Simulation summary

NH2/NH-terminated amorphous Si3N4 (4.3 NH2/nm², 4.3 NH/nm²), benzotriazole adsorbed, lateral cell area: 1.16 nm² | transition-state theory on r2SCAN+rVV10 (remark: not checked against measurements; one patch of a glass that a learned potential made; the slab has a lower form) | Arrhenius E_a for molecular desorption at 250 °C 0.98 eV | lg(A/s⁻¹) for desorption of the undissociated molecule, T = 250 °C 17.1 | log10[k_des,mol (s⁻¹)] at 150 °C 5.5 | log10[k_des,mol (s⁻¹)] at 250 °C 7.7 | log10[k_des,mol (s⁻¹)] at 350 °C 9.2 | log10[k_des,mol (s⁻¹)] at 450 °C 10.3
clean W(110), inhibitor layer of 1,3-dimethylimidazol-2-ylidene (bound by IMe → C5H7N2* + ½ H2), lateral cell area: 1.48 nm² | RPBE//r2SCAN+rVV10 (remark: r2SCAN+rVV10 missed its lab check on layers' densities and losses) | differential reaction energy per molecule between coverages of 0 and 0.7 nm⁻² -1.19 eV | differential reaction energy per molecule between coverages of 0.7 and 1.3 nm⁻² -1.17 eV | differential reaction energy per molecule between coverages of 1.3 and 2 nm⁻² -0.27 eV | differential reaction energy per molecule between coverages of 2 and 2.7 nm⁻² -0.04 eV
Al(CH3)2Br* → Al(CH3)2* + Br* step on the Al-terminated γ-TiAl(110) slab | RPBE//rev-vdW-DF2 (remark: the top lies below the separated reactants or products) | activation energy from the adsorbed reactant 0.12 eV | transition-state energy referenced to the vapour-phase reactant -0.40 eV
orthorhombic Mo2C (Pbcn), aluminum hopping between interstitial positions, cell edges ordered a < c < b | r2SCAN | q_Bader(Al) at the transition state 1.83 e | m_Al at the TS 0.0 Bohr magnetons | saddle-point relaxation volume 14.5 Å³ | nearest aluminum-carbon distance at the transition state 2.14 Å | nearest aluminum-molybdenum distance at the transition state 2.30 Å
dimerized Si(100) (2×1) fully covered by NH2/H pairs, one per dimer, with the NH2 groups in line along one side of the row, C atom (bonded to H, 2 C and Mg; one of 7 alike) of intact adsorbed MgCp2, coverage = 0.85/nm2 | PBEsol ΔSCF on r2SCAN+rVV10 geometries (remark: not checked against measurements; partly dissociated, with a bond stretched by over 18%) | C 1s core-level shift (CLS) referenced to the C atom with H, 2 C and Mg neighbors in an isolated MgCp2 molecule -2.36 eV
gas-phase insertion pathway from ZnCl2 + SiH2 to Zn(SiH2Cl)Cl | ωB97M-V//ωB97X-D3(BJ) | enthalpy change of the reaction at 298 K -220.4 kJ/mol | Gibbs free energy of reaction at 100 °C and 1 bar -170.7 kJ/mol | Gibbs free energy of reaction at 200 °C and 1 bar -157.0 kJ/mol | Gibbs free energy of reaction at 300 °C and 1 bar -143.3 kJ/mol | Gibbs free energy of reaction at 400 °C and 1 bar -129.6 kJ/mol
the reaction Ta(CH3)* → Ta(CH2)* + H* on Al-terminated Al3Ta(110) | rev-vdW-DF2 (remark: this method missed its lab check; the barrier may be too low, as DFT didn't follow the whole path) | activation energy from the adsorbed reactant 0.66 eV
cubic MgO (Fm-3m), bismuth substitutional on magnesium (Bi(Mg)), defects of charge +1, ignoring scattering from mobile carriers | r2SCAN + T-matrix and Boltzmann transport (remark: this method missed its lab check on dopants that give free carriers; the defect's scattering is probably a little low) | defect density required to reduce the lattice thermal conductivity by 10% at 300 K 1.2e+19 per cm³ | defect density required to reduce the lattice thermal conductivity by 50% at 300 K 1.7e+20 per cm³
wurtzite GaN (P63mc), Zr migration by the interstitial mechanism, path: the lowest for long-range travel within one plane, charge +2 | PBEsol (remark: a rival form or path lies close; not checked against measurements) | activation volume for migration (positive when the barrier increases with pressure) -0.1 Å³ | strain derivative of the migration barrier for biaxial strain in the (001) plane (tensile positive) 73 meV/% | min. dE_m/dε over orientations (uniaxial stress ∥ [100], tensile ε > 0) 4 meV/% | largest (most positive) strain coefficient of the migration energy among orientations, under uniaxial tension along [100] 65 meV/%
cleavage of fluorine from surface-bound SiF3N(CH3)2, with SiF2N(CH3)2 and F both staying adsorbed, on TaSi2(10-12) terminated by silicon | r2SCAN+rVV10//rev-vdW-DF2 (remark: the same calculation in rev-vdW-DF2 missed its lab check; DFT didn't follow the whole path) | activation energy from the adsorbed reactant 0.55 eV | transition-state energy referenced to the vapour-phase reactant -0.10 eV
second transition state in the aqueous cleavage of the Si-H bond of Si(GeH3)2(SiH3)-H (a cluster model of SiGe) by HF, 3 further explicit waters, etchant at 1 mol/L, associative path; at this point: Si-H breaks and H transfer | B3LYP-D4/C-PCM | Si–H(leaving group) distance 1.836 Å | imaginary-mode frequency ν_i (magnitude) 712 cm^-1
gas-phase electron-impact dissociative ionization e + SiF(NH3) → Si(NH3)⁺ + F + 2e | PBE0-D3(BJ)//ωB97X-D3(BJ) (remark: not checked against measurements) | thermochemical reaction threshold ΔE(0 K) 12.25 eV
zincblende Si0.5Ge0.5, cobalt interstitial defect (Co(i)), ordered alloy, lowest-energy configuration for each charge state | HSE06 (remark: the spin is unsure; a charge isn't stable at this strain; not checked against measurements) | strain-induced shift in formation energy under -2% in-plane biaxial strain on (001), charge state q = 0 33 meV | strain-induced shift in formation energy under +2% in-plane biaxial strain on (001), charge state q = 0 -123 meV
tetragonal (P42/nmc) HfO2 with Al on 12.5% of the cation sites and Ta on 12.5% of the cation sites, stress-free, one quasi-random Hf24Al4Ta4O64 cell | r2SCAN+rVV10 (remark: the tetragonal cell is distorted, and is tetragonal only on average) | ρ 9.722 g cm⁻³ | effective polar phonon frequency 279 cm^-1
non-crystalline Ga-Zn oxide of metal composition Ga:Zn = 1:5, O atom (bonded to 1 Ga and 3 Zn; 3.11 Å from the defect) at an O vacancy holding one H (charge +1; as H on metal; the missing O was bonded to 4 Zn; nearest metals Zn at 1.7 Å, Zn at 2.1 Å, Zn at 2.7 Å, Zn at 2.7 Å and Ga at 3.2 Å) | HSE06 on r2SCAN geometries (remark: such values missed their lab check; a learned potential made the glass; the sign means little, as η is near 1) | ¹⁷O NMR quadrupolar coupling parameter C_Q 2.16 MHz
adsorbed cyclo-C(CH2CH3)CH2CH2CHCH on the (111) surface of iridium | RPBE//rev-vdW-DF2 (remark: the same calculation in rev-vdW-DF2 missed its lab check) | energy of formation from CH4(g) and H2(g) 7.33 eV
a single Mo adatom on Co(0001) with Pd in a quarter of its top layer | transition-state theory on RPBE (remark: not checked against measurements; functionals disagree on its spin; the added element's arrangement is assumed) | per-path rate constant for hopping in the lowest-barrier direction at 25 °C 0.0081 s⁻¹ | per-path rate constant for hopping in the lowest-barrier direction at 100 °C 8.4 s⁻¹ | per-path rate constant for hopping in the lowest-barrier direction at 250 °C 23000 s⁻¹ | per-path rate constant for hopping in the lowest-barrier direction at 400 °C 1.9e+06 s⁻¹
amorphous HfO2 with 6.7 OH per nm², reaction O-H* + MoO2Cl2 → O-MoO2Cl* + HCl (first ligand exchange), 1.19 nm² cell | RPBE//r2SCAN+rVV10 (remark: r2SCAN+rVV10 missed its lab check on barriers; one patch of a glass that a learned potential made; the saddle may be that of another motion) | forward reaction barrier from the adsorbed state 0.20 eV | transition-state energy relative to the separated reactants 0.14 eV
gaseous SeCl(NMe2)⁻, doublet, in loosely held pieces, anion of: chloro(dimethylamido)selenium | ωB97X-D3(BJ) | internuclear separation R(Se–Cl) 5.755 Å | internuclear separation R(Se–N) 1.777 Å
bare Ru(0001), C atom (in C4H9S; bonded to 2 H, C and S) of reacted BuSH (split into C4H9S (on Ru) and H (on Ru)), coverage 0.99 per nm² | r2SCAN on r2SCAN+rVV10 geometries (remark: other products may be lower) | Bader charge on C in the ground state -0.12 e | q_Bader(C) with the core hole (hole charge included) -1.05 e | adsorbate Bader electron gain in the core-hole state (overstates charge transfer) 0.71
two-atom system of uncharged Mn and As in free space, lowest-lying state found, classical elastic scattering, repulsive part of the interaction, vs. relative kinetic energy | scalar-relativistic MP2 (remark: not checked against measurements; less sure, as one determinant describes the pair poorly) | momentum transfer cross-section σ_mt at a collision energy of 100 eV 3.73 Å² | momentum transfer cross-section σ_mt at a collision energy of 300 eV 2.31 Å² | momentum transfer cross-section σ_mt at a collision energy of 1000 eV 1.19 Å²
wurtzite AlN, carbon-vacancy pair (C(N)–V(Al)), charge -1, spin 1/2, about Cs symmetry, nucleus: Al with 3 N at 1.87 to 1.92 Å and 1 C at 1.94 Å, 3.12 Å from the atom with the most spin | DD-PBE0 on HSE06 geometries (remark: this charge is never the stable one) | aluminum-27 nuclear quadrupole coupling eQV_zz/h 5.56 MHz | net unpaired spin inside the atomic Voronoi polyhedron 0.000 electrons
subsurface interstitial O under the ferromagnetic Ni(111) surface, 2.1 × 10¹⁴ O atoms/cm², most stable position down to a depth of 2.15 Å | RPBE on rescaled rev-vdW-DF2 geometries (remark: the same calculation in rev-vdW-DF2 missed its lab check on pure metals) | energy of absorption of oxygen with respect to gaseous H2O minus H2 (negative when exothermic) 2.73 eV | ΔE vs. O(ads) 2.46 eV
gas-phase dissociative ionization e⁻ + Si(NEt2)(OMe)3 → Si(NEt2)(OMe)2 + OCH3⁺ (rearranged) + 2 e⁻ | ωB97M-V//ωB97X-D3(BJ) (remark: not checked against measurements) | thermochemical reaction threshold ΔE(0 K) 12.47 eV
H interstitial in 4:2:3 (In:Ga:Zn) amorphous In-Ga-Zn oxide, defect charge -1, hydroxyl bridging Ga and Zn via its O, with bonds of 1.95 and 2.08 Å respectively, H to next O 1.83 Å | r2SCAN (remark: a learned potential made the glass; this method's wavenumbers just missed their lab check) | harmonic O-H stretching frequency 3360 cm^-1 | bond length d(O-H) 0.983 Å | Bader net charge on hydrogen 0.60 e
Au (Fm-3m), free-standing 1.43 nm thick (111) film, 6 atomic layers | r2SCAN | g(E_F), electronic density of states per atom at the Fermi level 0.281 states/(eV atom)
SiI* → I* + Si* on the Si-terminated (110) surface of Mo3Si | rev-vdW-DF2 (remark: the saddle has no imaginary mode on a rigid slab; the saddle is mainly another motion than the bond's breaking) | Si–I distance in the transition state, breaking bond 2.52 Å | net adsorbate charge at the transition state from Bader analysis -0.19 e | zero-point energy contribution to the forward activation barrier -0.01 eV
amorphous TiO2 with 4.1 OH per nm², reaction O-H* + Ti(NMe2)4 → O-Ti(NMe2)3* + HNMe2 (Ti(NMe2)4 = tetrakis(dimethylamido)titanium) at a full inhibitor layer of aniline (bound by aniline + OH* → C6H6N* + H2O; 2.7 per nm²), less one molecule per cell,, 1.46 nm² cell, gas at 10 Pa | transition-state theory on r2SCAN+rVV10 (remark: not checked against measurements; one patch of a glass that a learned potential made; with estimated vibrations) | log₁₀ of the net reaction rate per surface site (s⁻¹) at 150 °C, side reactions ignored 3.9 | log₁₀ of the net reaction rate per surface site (s⁻¹) at 250 °C, side reactions ignored 3.3 | log₁₀ of the net reaction rate per surface site (s⁻¹) at 350 °C, side reactions ignored 2.2
GaF3(01-12) with an extra GaF3 formula unit, reaction Ga* + 3 F* + 3 Hacac(g) → Ga(acac)3(g) + 3 HF(g) at the added Ga atom (originally bonded to 6 F), lateral cell area of 2.01 nm² | RPBE//r2SCAN+rVV10 (remark: r2SCAN+rVV10 missed its lab check on which materials etch) | ΔE_overall per atom removed 0.78 eV
Heusler AlHfPd2, cell and coordinates from the r²SCAN meta-GGA | PBEsol + Boltzmann transport with a constant mean free path (remark: the same calculation in r2SCAN missed its lab check; the lattice has imaginary phonons at 295 K in one or more functionals) | low-field Hall coefficient R_0 at T = 295 K 0.137 ×10⁻¹⁰ m³/C
Ge (P63/mmc), Se on Ge's site at the I3 (T2) stacking fault on (0001), charge 0, relative to its site in the bulk | HSE06 on r2SCAN geometries (VASP) (remark: not checked against measurements) | segregation energy in a hexagonally stacked layer 1.2 Å from the fault centre 0.111 eV | site energy ΔE in a cubic (ABC) stacking environment, 2.1 Å from the central plane of the planar defect 0.040 eV
interstitial H in amorphous In-Ga oxide (In:Ga = 1:5), charge +1, as a hydroxyl whose O is bonded to Ga at 1.87 Å, Ga at 2.06 Å, with the next O 1.96 Å from H | r2SCAN (remark: a learned potential made the glass; this method's wavenumbers just missed their lab check) | harmonic O-H stretching frequency 3584 cm^-1 | bond length d(O-H) 0.972 Å | Bader net charge on hydrogen 0.60 e